Computed values

(101) surface of α-cristobalite SiO2 with a single-silanol density of 4.9 nm⁻², Ru atom (in HORu; bonded to O, and to O of the surface) of the adsorbed product of the step O-Ru(C5H5)* + H2O + H2O → O-Ru(OH)* + CpH + H2O (earlier: RuCp2 binds at O-H and loses Cp as CpH), adsorbed at a surface density of 0.61 × 10¹⁴ per cm² by r2SCAN on r2SCAN+rVV10 geometries (remark: the product may have lower forms) → ground-state Bader charge of Ru 1.17 e, on-site spin magnetic moment μ_s of Ru (ground state, no core hole) 3.29 μB
Cl-covered monoclinic HfO2(-111), 9.2 Cl atoms/nm², ligand transfer Cl* + Zn(C2H5)2 → C2H5* + ZnCl(C2H5), which hands C2H5 to a top Hf atom (originally bonded to 4 O and 3 Cl), 1.31 nm² surface cell by rev-vdW-DF2//r2SCAN+rVV10 (remark: not checked against measurements; a far lower form of the product probably exists; includes the strain of a crowded layer; the product has a lower form) → reaction energy at infinite separation of both reactants and products 0.82 eV